Computed values

a-InGaO (In:Ga = 2:1), O atom (bonded to 3 Ga at 1.84 to 2.13 Å), defect-free, quenched sample 3; HSE06 on r2SCAN geometries (remark: such values missed their lab check; a learned potential made the glass); NQCC C_Q for ¹⁷O 5.13 MHz
SiCl4 adsorbed on Si-terminated CoSi2(111) precovered with 2.7 Me-amd per nm², 1.49 nm² cell, Me-amd: N,N'-dimethylacetamidinate; RPBE//rev-vdW-DF2 (remark: the same calculation in rev-vdW-DF2 missed its lab check on clean surfaces; the layer has a lower arrangement that the search missed); adsorption energy (negative values indicate binding) -0.16 eV
α-cristobalite SiO2(101) with 4.9 single silanols per nm², band of the Si-O stretch of O bonded to Ru and Si (one mode per cell) at the reacting site before the step O-Ru(C5H5)* + H2O + H2O → O-Ru(OH)* + CpH + H2O (earlier: RuCp2 binds at O-H and loses Cp as CpH), 1.6 nm² cell; rev-vdW-DF2; bond length averaged over the stretching bonds 1.605 Å
I adatom on Al-terminated NiAl(100); r2SCAN+rVV10//rev-vdW-DF2 (remark: the same calculation in rev-vdW-DF2 missed its lab check on binding energies); Gibbs free energy change on adsorption (harmonic) at 200 °C and 10 Pa -2.49 eV; Gibbs free energy change on adsorption (harmonic) at 300 °C and 10 Pa -2.29 eV; Gibbs free energy change on adsorption (harmonic) at 400 °C and 10 Pa -2.09 eV
near-interfacial O_i defect in an a-ZrO2/a-Al2O3 stack, 4.3 Å into the amorphous ZrO2 from interface 1, bonded to 1 O + 2 Zr at charge +2, bonded to 3 Zr at charge -2; HISS (remark: one site in one model; a metastable level in HSE06; its depth differs with its charge; the same calculation in HSE06 missed its lab check); (+1/0) charge transition level above the a-ZrO2 VBM 1.54 eV; (-1/-2) charge transition level above the a-ZrO2 VBM 2.06 eV
amorphous In2O3, In atom (neighbours O at 2.12, 2.14, 2.18, 2.21, 2.22 and 2.29 Å; nearest metal In at 3.00 Å; 4.63 Å from the defect) at an O vacancy with one H 3.3 Å away (charge 0; as H on metal; the missing O was bonded to 3 In; the metals nearest to the vacant site are In at 1.6 Å, In at 2.1 Å, In at 2.4 Å, In at 3.1 Å and In at 3.8 Å); HSE06 on r2SCAN geometries (remark: a learned potential made the glass; this form is never the stable one in HSE06); site-projected s spin magnetisation (PAW sphere) 0.003 electrons; n_p↑ − n_p↓ within the atomic PAW sphere 0.003 electrons; d-projected spin population within the atomic PAW sphere 0.002 electrons
aqueous cleavage of the Si-O bond of Si(OH)3-OAs(OH)2 (a cluster model of arsenic-doped oxide) by HF2⁻ with NH4⁺, 3 further explicit waters, etchant at 1 mol/L, its parts already together, associative path; LC-ωPBE-D3(BJ)/SMD//B3LYP-D4 (remark: this method missed its lab check; the change with temperature is unreliable); base-10 logarithm of the per-bond Eyring rate in s⁻¹ at 80 °C and a pre-associated etchant concentration of 1 mol L⁻¹ 4.3
bare Ru(0001), ordered monolayer of the thiol C18H38S (R-SH → RS* + ½ H2, R = octadecyl), 5.29 molecules per nm², 1 per cell; optB88-vdW on rev-vdW-DF2 geometries (remark: not checked against measurements); energy change per molecule on reaction of the gas with the uncoated surface (negative if energy is released) -4.01 eV